Computed values

According to DFT-PBE, AlRuU (space group P-62m) has a density of 11.08 g/cc, a decomposition energy ΔE_d (compound minus competing phases) of 63 meV/atom, a cohesive energy (E_coh) of 5.85 eV atom⁻¹ and an electronic DOS g(E_F) of 1.81 per eV per atom. According to r2SCAN+rVV10, scheelite-type yttrium vanadate has a density of 4.83 g/cc, a decomposition energy ΔE_d (compound minus competing phases) of 8 meV/atom and a cohesive energy (E_coh) of 6.77 eV atom⁻¹. In experiments on YVO4 (zircon, I41/amd), the density is 4.25 g/cm³ (calculated from X-ray cell). At the DFT-HSE06 level, V2BiRb2CsO8 (space group P-3m1) shows a computed band gap of 4.63 eV. According to PBEsol, 34 nm of Si with 1×10²¹ cm⁻³ P on 5×10¹⁸ cm⁻³ B, after 0.003 s at 1130 °C has a drive-in of 2.13 nm, an electrical sheet resistance of 153 Ω/sq, a profile slope at x_j of 0.470 nm/decade and a surface active concentration C_act of 30.6 10¹⁹ cm⁻³.